Simulation summary

the aqueous conversion of [Sn(C6H4O2)(OH)]⁻ (trigonal pyramidal, singlet, ligand bound by 2 phenolic O) to [Sn(C6H4O2)(OH)(H2O)]⁻ (seesaw, singlet, ligand bound by 2 phenolic O) (balanced by liquid water; ligand, in any protonation state: catecholate) was studied in ωB97M-V/SMD//B3LYP-D4 with 12 explicit outer waters and a learned potential's vibrations (remark: not checked against measurements; unsure by about 10 kJ/mol), where its standard Gibbs energy change at 25 °C equals 19.0 kJ/mol.

Within GGA-PBEsol, randomly distributed P_Al substitutional defects in scandium trialuminide (space group Pm$\bar{3}$m, cubic) (2.9 defects per 100 lattice sites, i.e. 4% of the Al sublattice) is found to have a root-mean-square displacement of the atoms from their lattice sites of 0.06 Å and a largest principal strain against the perfect crystal at equal volume (in any cell, uncertain by up to 2 points) of 0.8 %.